Calculated properties

Calculations on the band of the antisymmetric Mo-Cl stretch of Cl bonded to Mo (one mode per cell) at the reacting site before the step O-MoCl4* + H2O → O-MoCl3(OH)* + HCl (earlier: MoCl5 binds at O-H and loses Cl as HCl) on α-cristobalite SiO2(101) with 4.9 single silanols per nm² (1.6 nm² cell) with DFT (PBEsol) (remark: such values missed their lab check in r2SCAN+rVV10; less sure, as it couples to atoms that were held) yield a band position (harmonic approximation) of 434 1/cm. With HSE06 hybrid DFT, we obtain for F on C's site in C in Fd-3m (in its lowest form at each charge) a (+1/0) charge transition level above the VBM at -1.5% hydrostatic volume change of 1.287 eV, a (+1/0) charge transition level above the VBM at +1.5% hydrostatic volume change of 1.222 eV, a defect level (+1/0) above Ev with -2% biaxial strain in the (001) plane, in the energetically preferred orientation of 1.353 eV, a defect level (+1/0) above Ev with +2% biaxial strain in the (001) plane, in the energetically preferred orientation of 0.954 eV, a (+1/0) charge transition level above the VBM at -1% strain under uniaxial stress along [110], most favorable defect orientation of 1.234 eV and a (+1/0) charge transition level above the VBM at +1% strain under uniaxial stress along [110], most favorable defect orientation of 1.170 eV. With ωB97M-V//ωB97X-D3(BJ), we obtain for gaseous GaH(NMe2) (name: (dimethylamido)hydridogallium) an energy of the optimised cation relative to the vertically ionised molecule of -1.25 eV and an energy of the optimised anion relative to the vertically formed anion of -0.47 eV. With r2SCAN+rVV10, we obtain for Au3 cluster on Rh(111) (minimum-energy configuration found, non-reacted with the surface) (remark: this method missed its lab check; the slab's magnetism may be an artefact) an Eb/n relative to isolated adatoms (positive = attractive) of 0.18 eV, an adatom detachment energy (one atom, final state an isolated adatom) of 0.35 eV, an excess energy per atom relative to the bulk metal of 0.17 eV and a binding energy per atom relative to free atoms (positive = bound) of 3.64 eV. Calculations on S_{O} in monoclinic HfO₂ in P2₁/c, no. 14 (charge +1, spin 1/2, on the O site with 3 Hf at a mean 2.08 Å, about C1 symmetry, nucleus: O with 4 Hf at 2.13 to 2.29 Å, 2.92 Å from the atom with the most spin) with PBEsol on HSE06 geometries (remark: this charge is never the stable one) yield an isotropic hyperfine interaction with the oxygen-17 nucleus of -5.66 MHz, an A_dip(¹⁷O) (A∥ = A_iso + 2A_dip) of -2.71 MHz, an e²qQ/h for ¹⁷O of -0.82 MHz and a net unpaired spin inside the atomic Voronoi polyhedron of 0.017 electrons. Calculations on gaseous CuCp(OH2) (name: aqua(cyclopentadienyl)copper) with ωB97M-V without VV10//ωB97X-D3(BJ) yield a μ of 5.69 D. Calculations on Hf₀.₅Zr₀.₅O₂ with the monoclinic P21/c structure, Mg acceptors on 3.12% of the cation sublattice, O-site vacancies (1.56%) providing charge compensation (on a (111) polar-phase template at +3% epitaxial strain, in its own energetically favored orientation, one Zr₁₆Hf₁₅MgO₆₃ quasirandom configuration) with DFT (PBEsol) (remark: not checked against measurements) yield a tr(ε^S)/3 (static, relative) of 20.6, a static ε^S33 in the film frame, long axis at ~55° and twofold axis at ~55° to the film normal, normal within the obtuse monoclinic angle of 21.0, an average ion-clamped dielectric constant ε∞ of 5.19, a minimum principal value of the static relative permittivity tensor at fixed strain of 16.8, an intermediate principal static dielectric constant at constant strain of 21.7 and a maximum principal value of the clamped static dielectric tensor (constant strain) of 23.3. Calculations on the surface step CH₃C(CH)C(CH)CH₃* + O* → CH₃C(C)C(CH)CH₃* + OH* on the (101̄1) face of ruthenium with RPBE//rev-vdW-DF2 yield a reaction barrier referenced to the separately adsorbed reactants of 1.19 eV. Calculations on the reaction O-H* + MoCl5 → O-MoCl4* + HCl at a full inhibitor layer of butyl(dimethylamino)dimethylsilane (bound by SiMe2(nBu)(NMe2) + H* → SiC6H15* + C2H7N; 2.7 per nm²) on amorphous Al₂O₃ with 7.2×10¹⁴ OH/cm² (simulation cell cross-section 1.11 nm²) with optB88-vdW//r2SCAN+rVV10 (remark: not checked against measurements; one patch of a glass that a learned potential made; the slab has a lower form) yield a ΔEr for non-interacting reactants going to non-interacting products of 1.54 eV. With r2SCAN+rVV10, we obtain for the ligand transfer F* + HCl → Cl* + HF, which hands Cl to a top Si atom (originally bonded to 3 N and 1 F) on F/NH-terminated β-Si₃N₄(0001) (6.0 F/nm², 6.0 NH/nm²) (1.50 nm^2 surface supercell) an equilibrium length of the newly formed Cl-Si bond in the optimized product structure of 2.07 angstrom. Calculations on the gas-phase reaction HfCpCl3 + Si(OH)2(OSiH3)2 → Hf(OSi(OH)(OSiH3)2)Cl3 + CpH (second reactant: a molecular model of a geminal silanol; surface modeled: silica) with r2SCAN-D4//ωB97X-D3(BJ) (remark: not checked against measurements; another of the model's groups binds in the highest saddle, which may lie too low; part of the path wasn't followed, so the barrier may be higher) yield a ΔH‡(298 K) relative to separated reactants on the singlet surface of 24.8 kJ mol⁻¹. With RPBE, we obtain for H interstitial at the asymmetric Σ75 (3 4̄ 0)/(2 1̄1 10) grain boundary in bcc Mo (52.2°) (ML-potential energy ranking 66 of 210 (1 = lowest energy), solute loading 0.67 atoms per nm²) (remark: not checked against measurements) a solute energy relative to that at its most favourable site in bulk Mo (negative values indicate a segregation tendency) of -0.41 eV. With HSE06 hybrid DFT, we obtain for the B_{Si}-Coᵢ complex in diamond cubic Si in Fd3̄m, no. 227 (charge 0, spin 1, about C3v symmetry, nucleus: Si with 4 Si at 2.35 to 2.37 Å, 4.63 Å from the atom with the most spin, mean of 3 alike) a net unpaired spin inside the atomic Voronoi polyhedron of 0.009 electrons, a net s-electron spin within the atom's projector augmented-wave sphere of 0.001 electrons and a spin-up minus spin-down p occupation in the atom's PAW sphere of 0.003 electrons. With r2SCAN on r2SCAN+rVV10 geometries, we obtain for a surface Ga atom (bonded to 4 O, and to F of the adsorbate; 0.9 Å below the adsorbate-free surface's top heavy atom) beside reacted XeF2 (split into Xe (on Zn) and 2 × F (on Ga)) on bare amorphous InGaZnO₄ substrate (at a coverage of 0.86/nm²) (remark: one small patch, and a learned potential made the glass; other products may be lower) a ground-state QTAIM charge of Ga of 2.00 e and a final-state Bader charge of Ga, including the core-hole charge of 2.42 e. With r2SCAN+rVV10, we obtain for a surface W atom (bonded to H and 10 W; level with the adsorbate-free surface's top heavy atom) beside intact adsorbed acetone on bare W(110) (coverage 0.88 per nm²) a bond length d(W-H) of 2.19 angstrom, a W-W bond length (min) of 2.68 angstrom and a length of the longest tungsten–tungsten bond of 3.18 angstrom. With r2SCAN meta-GGA, we obtain for an O vacancy holding one H in amorphous Ga-Zn oxide (Ga:Zn = 1:1) (charge 0, with H bonded to Ga at 1.55 Å, and 2.54 Å from the nearest O) (remark: a learned potential made the glass) a QTAIM charge of H of -0.35 e. With LAK on r2SCAN geometries, we obtain for a Zn atom (bonded to 4 O at 1.96 to 2.03 Å) (the higher in coupling of 2 such) in amorphous indium-zinc oxide (1:3 In:Zn) (defect-free quenched configuration #4) (remark: such values missed their lab check; a learned potential made the glass) a ⁶⁷Zn C_Q of 21.7 MHz. Calculations on interstitial Ti in wurtzite GaN in P63mc with r2SCAN meta-GGA (remark: the spin is unsure; a lower state may be missing) yield an unpaired-electron count n_unp at a net charge of +4 of 0.0, an unpaired-electron count n_unp at a net charge of +3 of 1, an unpaired-electron count n_unp at a net charge of +2 of 2, an on-site magnetic moment of Ti in the +3 charge state, integrated over the PAW sphere of 0.80 μ_B and an on-site magnetic moment of Ti in the +2 charge state, integrated over the PAW sphere of 1.42 μ_B. With transition-state theory on r2SCAN+rVV10, we obtain for trichloro(cyclopentadienyl)hafnium adsorbed on bare Cu(111) (0.88 nm² cell) an Arrhenius Ea for molecular desorption at 250 °C of 1.06 eV, a log₁₀ of the Arrhenius prefactor for desorption of the intact molecule, in s⁻¹, at 250 °C of 17.7, a log10 of the rate coefficient for molecular desorption in s⁻¹ at 150 °C of 5.0, a log10 of the rate coefficient for molecular desorption in s⁻¹ at 250 °C of 7.5, a log10 of the rate coefficient for molecular desorption in s⁻¹ at 350 °C of 9.1 and a log10 of the rate coefficient for molecular desorption in s⁻¹ at 450 °C of 10.3. Calculations on the cleavage of one Al–F bond in adsorbed Al(CH₃CH(CH₂)CH₃)F₂ to give adsorbed Al(CH₃CH(CH₂)CH₃)F and F on Al-terminated RuAl(100) with rev-vdW-DF2 (remark: this method missed its lab check) yield a forward activation barrier from the adsorbed reactant of 1.05 eV and a TS energy vs. gas-phase reactant of -1.53 eV. Calculations on Si3Ge (P-4m2) with P on 2.08% of the Ge sites (2.5×10²⁰ cm⁻³) (ordered alloy, periodic array of neutral dopants, at the undoped r2SCAN lattice, no spin-orbit coupling) with r2SCAN meta-GGA (remark: not checked against measurements) yield a v_doped/v_undoped (band velocity at the Fermi surface, supercell folding corrected) of 0.99, a retained spectral weight (unfolded band, Fermi surface) of 97 %, a contribution of phosphorus orbitals to the band on the Fermi surface (FS) of 2.4 % and a wavefunction weight of the undoped band on the replaced atom at kF of 0.9 %. With scalar-relativistic Hartree-Fock, we obtain for an isolated pair of neutral Be and Br atoms (lowest electronic state found, classical scattering by the repulsive part of the potential, by centre-of-mass energy) (remark: not checked against measurements) a momentum transfer cross-section σmt at a collision energy of 100 eV of 2.22 Å², a momentum transfer cross-section σmt at a collision energy of 300 eV of 1.12 Å², a momentum transfer cross-section σmt at a collision energy of 1000 eV of 0.478 Å² and a momentum transfer cross-section σmt at a collision energy of 3000 eV of 0.181 Å². Calculations on the gas-phase reaction Zn(OMe)2 + H2O → Zn(OH)(OMe) + MeOH with r2SCAN-D4//PBE0-D3(BJ) (remark: not checked against measurements; the saddle lies below the separated products; the reactants first form a complex; the barrier from the reactants' complex may be much higher) yield a ΔH‡ (298 K), one step, relative to separated reactants of -31.9 kJ mol⁻¹. With rev-vdW-DF2, we obtain for an ordered monolayer of the thiol C11H24S (R-SH → RS* + H*, R = undecyl, H* on a surface anion) on bare (1̄11)-oriented monoclinic ZrO₂ surface (packing density 2.25 molecules/nm², 1 per supercell) (remark: not checked against measurements) a grafting energy per molecule from the vapour onto the ungrafted surface (favourable when negative) of -2.29 eV and a reaction energy per unit area relative to the uncoated surface and gas-phase molecules (negative = favorable) of -5.2 eV/nm².